Simulation summary

## SiO2(101) (α-cristobalite, 4.9 single silanols/nm²), band of the O-H stretch of weakly hydrogen-bonded OH bonded to Si (the lower in wavenumber of 2 such; one mode per cell) at the reacting site before the step In-O-H* + HfCl4 → In-O-HfCl3* + HCl (earlier: InMe3 binds at O-H and loses Me as CH4, then H2O replaces the grafted group's Me with OH, releasing CH4 (twice)), 1.6 nm² cell
DFT (PBEsol) results
remark: not checked against measurements; rough, from few k-points
infrared band strength per cell, summed over the two in-plane axes: 530 km/mol